Calculated properties

At the PBE0-D3(BJ)/SMD//B3LYP-D4 level, Si-Cl bond cleavage in Si(SiH3)3-Cl (cluster model of halogen-etched Si) by aqueous OH⁻ (no added explicit waters, c(etchant) = 1 mol dm⁻³, adduct-free direct pathway) (remark: this method missed its lab check; the change with temperature is unreliable; rough, as its top isn't a saddle; with so few waters the barrier may be far off) shows a decadic logarithm of the Eyring–Polanyi rate per bond in s⁻¹ at 80 °C with etchant at 1 mol dm⁻³ of 8.4.

According to r2SCAN with half a core hole, an O atom (of a hydroxyl; neighbours In at 2.15 Å (which has 5 O), In at 2.16 Å (5 O), In at 2.33 Å (6 O); H at 0.968 Å; 0.97 Å from the defect) at interstitial H (charge +1; as a hydroxyl; nearest metals In at 2.7 Å, In at 2.7 Å, In at 2.9 Å, Zn at 3.1 Å and In at 3.1 Å) in non-crystalline In–Ga–Zn oxide with [In]:[Ga]:[Zn] = 10:1:1 (1 eV smearing, energy calibration from the experimental ZnO peak position) (remark: not checked against measurements; a learned potential made the glass) has an oxygen K-edge photoabsorption cross section at peak 1 of 3 of 1.19 Mb, a peak absorption cross section at the oxygen K edge (2nd peak out of 3) of 0.92 Mb and a maximum cross-section of the 3rd of 3 peaks in the O K-edge absorption spectrum of 0.90 Mb.

At the DFT (LDA) level, antipolar o-HfO2 (Pbca) with 6.25% Ho cation substitution compensated by 1.56% vacancies on the O sublattice (σ = 0, single SQS configuration, Hf30Ho2O63) (remark: not checked against measurements) shows a shortest pseudocubic lattice parameter of 4.979 angstrom, a median of the three pseudocubic lattice parameters of 5.021 angstrom and a longest pseudocubic axis of 5.190 angstrom.

According to RPBE//r2SCAN+rVV10, the reaction AsH3(g) + Cl* → AsH2* + HCl(g) (exchange with a surface group; the molecule's H atom bonds to the surface group's Cl atom, and the rest of the molecule stays on the surface) at a surface In atom on otherwise clean InAs(110) (a neighbouring As bears H, 1.57 nm² cell) (remark: not checked against measurements; no saddle was found) has an Ea from the adsorbed state of 0.88 eV.

At the rev-vdW-DF2 level, outward diffusion of fluorine at the Si-terminated hexagonal MoSi2(10-11) surface (1.4 F/nm², most stable site at 2.15–4.3 Å depth → most stable site at depth ≤ 2.15 Å) (remark: not checked against measurements; metastable, as a structure with a displaced host atom lies lower; the saddle leads to a state with a displaced host atom; not the effective barrier, as the route passes a lower minimum that would trap the atom) shows a saddle-point energy relative to the initial site, ZPE not included of 0.53 eV.

According to RPBE//r2SCAN+rVV10, the etch step (*N)2SiCl2 + HCl(g) → (*N)SiCl3 + *NH (HCl breaking the Si-N back bond; once the site has reacted with 1 HCl; the site also has a dative bond to *NH2) on (0001) face of beta-Si3N4 bearing 6.0 chlorine atoms and 6.0 NH groups per square nanometer (1.50 nm² slab model) (remark: r2SCAN+rVV10 missed its lab check on barriers; a barrierless path may exist; a higher saddle may lie on the way; includes the relief of any strain from the step before; other bonds change too; the saddle covers only a later part of the step; the saddle covers only part of the step) has a reverse activation barrier of 4.41 eV.

At the harmonic transition-state theory on r2SCAN+rVV10//rev-vdW-DF2 level, the reaction Co(iPr-amd)2* → Co(CH3CH(CH2)NC(CH3)NCH(CH3)CH3)(iPr-amd)* + H* on Co/Si-terminated CoSi(100) precovered with 3.8 I per nm² (1.56 nm² cell, iPr-amd: N,N'-diisopropylacetamidinate) (remark: the same calculation in rev-vdW-DF2 missed its lab check on clean surfaces' barriers; the energy of spin polarization is rev-vdW-DF2's; the barrier may be too high, as the path starts above the reactants' lowest state; the search may have missed a lower arrangement of the layer; the slab's lower magnetic state isn't used; may be too fast, as any rise to the separated fragments isn't counted; may be off by tenths of an eV, from the treatment of spin; may be bound too weakly, as this method favours another spin) shows a lg(k_fwd/s⁻¹) at 200 °C of 6.0, a lg(k_fwd/s⁻¹) at 300 °C of 7.1 and a lg(k_fwd/s⁻¹) at 400 °C of 7.8.

At the ωB97X-D3(BJ) level, the gas-phase abstraction Ru(CH2CHCH2)2(cod) + CH3 → Ru(cyclo[CH2CH2CHCHCH2CHCHCH])(CH2CHCH2)2 + CH4 (cod: 1,5-cyclooctadiene) shows a q_Hirshfeld(Ru) in product 1 of 0.39 e, a r_C–H (new bond in product 2) of 1.10 angstrom, a C-H Mayer BO (bond formed, product 2) of 1.00 and a Hirshfeld charge at the C center of the second product of -0.17 e.

According to rev-vdW-DF2, the band of the O-H stretch of weakly hydrogen-bonded OH bonded to Si (the higher in wavenumber of 2 such; 2 modes per cell) at the reacting site before the step O-H* + HfCp2Me2 → O-Hf(C5H5)2Me* + CH4 on (101)-oriented alpha-cristobalite SiO2 with 4.9 Q3 Si-OH surface sites per nm² (A_cell = 1.6 nm²) (remark: not checked against measurements) has an IIR per cell (E ⊥ surface) of 5.4 km/mol.

According to r2SCAN on HSE06 geometries, the (Y_Zr + V_O) complex in ordered Hf0.5Zr0.5O2 (Pc, #7) (polar orthorhombic phase, Hf and Zr in alternate (001) planes, charge +2, spin 1/2, on the O site with 1 Hf and 2 Zr at a mean 2.11 Å, about C1 symmetry, nucleus: O with 1 Zr at 2.13 Å, 2 Hf at 2.18 Å and 1 Y at 2.79 Å, 2.62 Å from the atom with the most spin) has a ¹⁷O quadrupolar coupling constant CQ of -1.59 MHz and a Voronoi spin population of the atom of 0.042 electrons.

According to PBEsol on r2SCAN+rVV10 geometries, KTaO3 crystallized in a perovskite lattice ((111) film at +2% biaxial strain, space group Cm, pseudocubic axes a ≤ b ≤ c) (remark: not checked against measurements) has a ⟨Z*aa⟩ of K of 1.15 e, a site-averaged b-axis Born effective charge of potassium of 1.15 e, an average Born effective charge of K along the c axis of 1.15 e, a ⟨Z*aa⟩ of Ta of 8.52 e, a site-averaged b-axis Born effective charge of tantalum of 8.52 e and an average Born effective charge of Ta along the c axis of 8.39 e.

At the DFT-r2SCAN level, the (Ti_Hf + O_i) complex in ferroelectric orthorhombic hafnia (charge state 0, 3-fold coordinated O site, C1 symmetry) (remark: the structure may be metastable in r2SCAN) shows an O–O bond length at the defect of 1.439 angstrom and a total spin moment m_spin of 0 μ_B.

According to RPBE, Mn ad-cluster of 2 atoms on Rh(111) (lowest-energy structure found, unreacted with the surface) (remark: the same calculation in r2SCAN+rVV10 missed its lab check) has an average adatom–adatom binding energy per atom of the cluster, isolated-adatom reference (positive = attractive) of 0.06 eV, a single-atom removal energy, referenced to an isolated adatom on the surface of 0.12 eV and an Eb = (E_slab + n E_atom − E_cluster/slab)/n of 3.12 eV.

According to ωB97M-V/SMD//B3LYP-D4 with 12 explicit outer waters, the aqueous equilibrium [Ce(C6H6O7)(H2O)6]⁺ ⇌ [Ce(C6H5O7)(H2O)6] + H⁺ (ligand, in any protonation state: citrate) (remark: this method missed its lab check; the method's mean absolute error on like measurements is 1.6 log units) has a dissociation constant (pKa, 25 °C) of 3.8 and a ΔG°_rxn(25 °C) of 21.5 kJ/mol.

At the DFT-r2SCAN level, an O atom (bonded to 4 In; 3.16 Å from the defect) at interstitial H (charge -1; as H on metal; nearest metals In at 1.7 Å, In at 3.1 Å, In at 3.1 Å, In at 3.2 Å and In at 3.5 Å) in amorphous In2O3 (remark: such values missed their lab check; a learned potential made the glass; usually not the lowest form at this charge; includes a lasting rearrangement of the glass) shows a C_Q (e²qQ/h) of ¹⁷O of -2.27 MHz and a quadrupolar asymmetry of 0.33.

According to DFT-r2SCAN, Hf0.75Zr0.25O2 (polar orthorhombic Pca2₁) doped with Ca on 6.25% of the cation sublattice and charge-balanced by vacancies on 3.12% of O sites (stress-free, one SQS (Hf23Zr7Ca2O62), homogeneous switching, polar layers become spacers and spacers become polar) (remark: the same calculation in r2SCAN+rVV10 missed its lab check; real films switch at far lower fields) has an intrinsic switching field from the maximum slope of the energy path, forward of 10.0 MV/cm and an ideal coercive field from the steepest point of the switching energy profile, backward of 5.3 MV/cm.

According to DD-PBE0 on r2SCAN+rVV10 geometries, (Ga, W) co-doped rutile TiO2 with 2 Ga and 1 W on Ti sites in 16 formula units (most stable configuration found, relaxed to zero stress, Fmm2 symmetry) (remark: not checked against measurements) has a calculated Eg of 3.14 eV.

At the r2SCAN on HSE06 geometries level, the Re_Al defect in α-aluminum oxide (charge +1, spin 3/2, about C3 symmetry, nucleus: Al with 6 O at 1.82 to 2.01 Å, 2.87 Å from the atom with the most spin, mean of 3 alike) (remark: the isotropic part lacks core polarization) shows a ²⁷Al Fermi contact coupling A_iso of 5.62 MHz and a b(²⁷Al) = (A∥ − A_iso)/2 of 0.76 MHz.

According to DFT-r2SCAN, a Ga atom (bonded to 4 O; 2.51 Å from the defect) at an O vacancy (charge +2; the missing O was bonded to 3 Ga; nearest metals Ga at 2.2 Å, Ga at 2.4 Å, Ga at 2.5 Å, Ga at 2.5 Å and Ga at 2.8 Å) in amorphous Ga-Zn-O with Ga:Zn = 5:1 (remark: not checked against measurements; a learned potential made the glass; includes a lasting rearrangement of the glass; without the cell's charged background, about 0.2 eV higher per unit of positive charge; with the core hole its sign may differ) has an initial-state gallium 1s core-electron binding energy minus its mean value in the film without defects of -0.30 eV and an initial-state ΔBE(Ga 1s) vs. the same atom without the defect of -0.39 eV.

At the DFT-r2SCAN level, an ordered substitutional alloy with Mn occupying 1/8 of the Ga sites in gallium arsenide (F-43m, #216) (Ga7MnAs8 (F-43m), uncharged cell, stretched in the [111] direction with all other strains free to relax) shows a lateral strain ε_lat parallel to [1-10] at 1% axial extension of -0.2 %, a lateral strain ε_lat parallel to [1-10] at 2.5% axial extension of -0.6 %, a lateral strain ε_lat parallel to [1-10] at 5% axial extension of -1.1 %, a lateral strain ε_lat parallel to [1-10] at 7.5% axial extension of -1.5 %, a lateral strain ε_lat parallel to [1-10] at 10% axial extension of -1.8 % and a lateral strain ε_lat parallel to [1-10] at 12.5% axial extension of -2.1 %.

At the r2SCAN+rVV10//rev-vdW-DF2 level, Al(N(CH3)2)2 adsorbed on Al-terminated NiAl(100) (remark: the same calculation in rev-vdW-DF2 missed its lab check) shows a formation energy relative to Al(s), CH4(g), NH3(g) and H2(g) of 1.15 eV.

At the r2SCAN on HSE06 geometries level, the (B_Al + Ca_Al) complex in wurtzite aluminum nitride (charge 0, spin 1/2, about Cs symmetry, nucleus: Al with 4 N at 1.82 to 1.91 Å, 1.91 Å from the atom with the most spin, mean of 2 alike) shows an aluminum-27 nuclear quadrupole coupling eQV_zz/h of 5.11 MHz and a Voronoi spin population of the atom of -0.002 electrons.

At the r2SCAN+rVV10 level, the reaction C (second layer) + Si (top layer) → C (top layer) + Si (second layer) (direct exchange between the top two layers; the two bonded atoms swap places directly, with no adatom or vacancy to help) on bare Si(001)-(2×1) surface, biaxial strain +3.0% (lateral cell area of 2.51 nm²) (remark: a bare dimer is flat rather than buckled in some state; a structure isn't fully relaxed; its electronic state is in doubt; on this stretched face a flat dimer may be lower; the reference surface relaxed to a lower form; the surface rearranged as it relaxed) shows a zero-point correction to the activation barrier of -0.01 eV.

According to DFT-PBEsol, the band of the O-H stretch of weakly hydrogen-bonded OH bonded to three La (the higher in wavenumber of 2 such; one mode per cell) at the reacting site after the step O-HfCl3* + H2O → O-HfCl2(OH)* + HCl (earlier: HfCl4 binds at O-H and loses Cl as HCl) on hydroxylated (0001) surface of hexagonal La2O3 with 10.0 OH groups per square nanometer (A_cell = 1.2 nm²) (remark: one of several forms of this termination; the product may have lower forms) has a mean length of the bonds involved in the stretch of 0.978 angstrom.